aqueous [AsO2(HPO4)(OH)]²⁻, tetrahedral, singlet, ligand bound by 1 phosphoryl O, protonated at phosphoryl O; ligand, in any protonation state: phosphate by B3LYP-D4/C-PCM with 12 explicit outer waters => mean bond length from As to the ligand's phosphoryl O 1.785 Å, mean bond length from As to oxo 1.663 Å, mean bond length from As to hydroxide 1.756 Å, number of hydrogen bonds donated to the outer waters 1, number of hydrogen bonds accepted from the outer waters 10